Calculations on enol-form Hacac on the clean Co(0001) surface (coverage 1.19 per nm², intact) with vdW-DF2 yield a shortest bond from adsorbate C to surface Co of 2.10 Å.